Calculated properties

HSE06 gives TlHo₂(AsO₄)₃ (space group I4₁/a) (remark: 4f levels left out) a calculated E_g of 3.48 eV.
r²SCAN+rVV10 predicts that KSc₃SnS₆ (space group P2₁/m) has a mass density of 3.21 g/cm³, a ΔE vs. competing phases of 45 meV per atom and a crystal binding energy relative to isolated atoms of 5.04 eV per atom.
r²SCAN+U predicts that Ti₂₄Nb₂O₅₃ (space group C2) has a net spin moment of 0.00 μB per atom.
the study of doping limits (r²SCAN, against HSE06's band edges) predicts that YMg₃N₃ (space group P6₃/mmc) has an E_F − E_V at the p-type doping limit of 0.69 eV, an n-type doping limit below the conduction band minimum of 0.41 eV and a larger of the n-type and p-type doping limits of 0.69 eV.
r²SCAN+U+rVV10 gives Fe₂Si₄O₁₁ (space group P1̄) a shear modulus of 33 GPa and an E-modulus of 84 GPa.
r²SCANh gives Sr₂CdAs₂ (space group Cmc2₁) a calculated E_g (direct) of 1.39 eV and a mass density of 5.02 g/cm³.
r²SCAN+rVV10 gives CdBe₃Se₄(130) (space group Pna2₁) an E_surf of 0.58 J/m^2.
r2SCAN predicts that MgRhIn₂(010) (space group Cmcm) has a WF of 3.23 eV.
r2SCAN predicts that VSbO₅(021) (space group P2₁2₁2₁) has an E_surf of 0.87 J/m^2.
r²SCAN+rVV10 predicts that AcAu₂(0001) (space group P6/mmm) has a WF of 3.93 eV.
r²SCAN+rVV10 gives WS₃ (space group Amm2) an enthalpy of formation of -0.25 eV per atom.
r²SCAN+rVV10 gives Ti₆PdZn (space group Pm3̄) an enthalpy of formation of -0.23 eV per atom.